Task: estimate the HSE06 result for yttrium(III) selenide (10-11) [R-3c, rhombohedral] (8.8 Å thin film).
Answer: computed bandgap energy 2.8 eV

Task: estimate the DSH result for a neutral zirconium self-interstitial (Zr_i) in strontium zirconate [C2/m, monoclinic] (supercell of 40 atoms) (remark: doubtful: the moment doesn't fit the electron count, so bands are partly filled on this k-mesh).
Answer: computed largest energy gap near the Fermi level 3.732 eV, computed HOMO-LUMO gap 0.000 eV, net spin magnetization integrated over the cell 1 μB and highest spin moment of any atom 0.370 μB